Calculated properties

cubic Th$_{3}$P$_{4}$(100)/orthorhombic Ba$_{3}$P$_{4}$(110) junction by r2SCAN+rVV10 => work of separation 1.11 J/m², shortest distance across 2.91 Å, interface dipole 0.873 eV